DFT results

Calculations on cotunnite-type PbF₂ (010) (thickness t = 3.9 Å) with PBE0@PBE yield an electron affinity of 1.60 eV.
With r2SCAN, we obtain for Al substituting for Si in Ge7Si (space group Pmn21) (1 in 4) a lattice constant a of 3.987 Å, a lattice constant b of 13.17 Å, a lattice constant c of 6.875 Å, a mean distance from the doped site to its 4 nearest neighbours of 2.447 Å and a change in volume per atom of 0.695 %.
With PBEsol, we obtain for monoclinic HfO₂ (010) (space group No. 14) (thickness t = 10.3 Å) a calculated band gap of 1.97 eV. As measured, bulk HfO2 (monoclinic, P21/c) has a band gap of 5.7 eV.
With HSE06@PBE, we obtain for wurtzite AlN (11-20) (thickness t = 7.8 Å) an ionization potential of 6.56 eV. When AlN (P63mc) is measured, the ionisation energy is 9.5 eV (air-exposed epitaxial film, unchanged after sputter and anneal, synchrotron ARUPS).
With MACE-MPA-0 (machine-learned potential), we obtain for tetragonal LuLaNa₂O₄ (space group No. 119) a transverse speed of sound in a polycrystal of 2.772 km/s and an elastic Debye temperature of 375.1 K.
Calculations on a gold atom occupying an iridium lattice site (Au_Ir) (next to 2 Ir, 2 Ni and 6 Si) in monoclinic NiPtIr₂Si₄ (space group No. 6) (1/8 substitution) with PET-OMAD-S (machine-learned potential) yield a substitution energy of 1.54 eV.
Calculations on the (11-20) surface of Al2PAs (space group R3m) (9.9 Å film) with HSE06 yield an electron affinity of 4.41 eV.
Calculations on gray tin (Sn) with PBE yield a density of states within about 0.4 eV of the Fermi level of 0.099 states/eV per atom and a highest zone-centre vibration of the computed cell of 176.0 cm⁻¹.
Calculations on an aluminum atom occupying a cadmium lattice site (Al_Cd) in trigonal HgCdSeTe (space group No. 156) (1/9 substitution) with PBE yield a substitution energy of -0.19 eV.
With LDA, we obtain for a magnesium atom occupying an indium lattice site (Mg_In) in luzonite-type Ga₃InAs₄ (1/4 substitution) (remark: doubtful: it includes the strain energy of another functional's geometry) a substitution energy of -0.03 eV.
Calculations on neutral titanium on the ruthenium site (Ti_Ru) in tetragonal RuTiO₄ (space group No. 113) (vs. pure elements, 24 atoms/cell) with PBE yield a formation energy of -5.95 eV.
With PBE+D3(BJ), we obtain for a neutral Te vacancy (site 1 of 3) in NbSeTe (space group Cm) (27-atom cell) a density of states within about 0.4 eV of the Fermi level of 0.474 states/eV per atom.
With rev-vdW-DF2, we obtain for a neutral tellurium vacancy (V_Te) (site 3 of 7) in trigonal GeBiSb₃Te₇ (space group No. 156) (vs. pure elements, 36 atoms/cell) (remark: doubtful) a formation energy of 1.63 eV.
With r²SCAN+D3(BJ), we obtain for a bismuth atom occupying a tellurium lattice site (Bi_Te) (next to 3 Pt) in trigonal PtHfSe₂Te₂ (space group No. 156) (1/8 substitution) a substitution energy of 0.59 eV.
Calculations on monoclinic CoSb₂ (001) (thickness t = 5.8 Å) with PBEsol yield a calculated band gap of 0.00 eV. Measurements on bulk CoSb2 (P21/c) find a band gap of 0.17 eV (thermal gap).
With PBE, we obtain for monoclinic Al₃YP₃N (space group No. 8) a volume of 19.9 Å³/atom.
Calculations on a neutral O interstitial in LaGaSc2O6 (space group R3) (40-atom cell) with HSE06+D3(BJ) yield a calculated widest gap near the Fermi level of 5.972 eV and a calculated gap between filled and empty levels of 5.972 eV.
With PBEsol, we obtain for perovskite ZnNaF₃ (001) (thickness t = 8.1 Å) a surface energy of 0.50 J/m2.
Calculations on cubic CdS (110) (space group No. 216) (thickness t = 10.5 Å) with LDA (remark: doubtful: it includes the strain energy of another functional's geometry) yield a surface energy of 0.51 J/m2.
With PBEsol, we obtain for an indium atom occupying a vanadium lattice site (In_V) in rhombohedral VSiC₂ (space group No. 160) (1/7 substitution) a lattice constant a of 3.109 Å, a lattice constant c of 15.99 Å, a mean distance from the doped site to its 4 nearest neighbours of 2.193 Å and a change in volume per atom of 2.461 %.
Calculations on monoclinic AlInPSb (space group No. 6) with PBE yield a mean distance from P to its 4 nearest neighbours of 2.542 Å.
With r2SCAN, we obtain for the (100) surface of Zr5CN4 (space group C2/m) (14.0 Å film) a density of states within about 0.2 eV of the Fermi level of 0.295 states/eV per atom.
With r2SCAN, we obtain for a neutral Ge vacancy (site 3 of 4) in PbSiGe2 (space group P1) (32-atom cell, from the pure elements) a formation energy of 1.57 eV.
With PET-MAD-S 1.6 (machine-learned potential), we obtain for Na3Ag5Se4 (space group P-43m) a volume of 22.8 Å³/atom.
With PBE+D3(BJ), we obtain for a 2D form of rhombohedral TiSeTe (space group No. 160) (number of layers: 3) a cleavage energy of 0.51 J/m2.
With PBEsol, we obtain for the (100) surface of Ti5MoN6 (space group C2/m) (4.5 Å film) a density of states within about 0.2 eV of the Fermi level of 0.733 states/eV per atom.
With PBE0@PBE, we obtain for alpha-quartz SiO₂ (0001) (thickness t = 5.5 Å) an ionization potential of 10.04 eV. Measurements on SiO2 (amorphous) find an ionisation energy of 9.4 eV.
Calculations on monoclinic AlGa₄As₅ (010) (space group No. 8) (thickness t = 4.1 Å) with PBE yield an ionization potential of 5.33 eV.
Calculations on a mercury atom occupying an indium lattice site (Hg_In) in orthorhombic Al₂In₂As₃P (space group No. 42) (doped with 10% mercury) with PBE (remark: doubtful) yield a net spin moment of the cell of 0.492 μB and a largest spin moment on one atom of 0.052 μB.
Calculations on a cerium atom occupying a silicon lattice site (Ce_Si) (6-fold site) in rhombohedral GeSi₂N₄ (space group No. 160) (1/8 substitution) with LDA yield a lattice constant a of 5.717 Å, a lattice constant c of 13.98 Å, a mean distance from the doped site to its 6 nearest neighbours of 2.185 Å and a change in volume per atom of 7.843 %.
With PET-OMAD-S (machine-learned potential), we obtain for tetragonal Al₄CuTi (space group No. 139) a shear modulus (Hill average) of 37.31 GPa, a Young's modulus (Hill average) of 97.03 GPa, an elastic constant C11 of 91.95 GPa, an elastic constant C12 of 73.77 GPa, an elastic constant C13 of 58.49 GPa and an elastic constant C33 of 182.1 GPa.
With LDA (VWN), we obtain for a 2D form of AlB₂N₃ (remark: doubtful: it includes the strain energy of another functional's geometry) an energy of mixing from BN and AlN as such sheets of 122.0 meV/atom.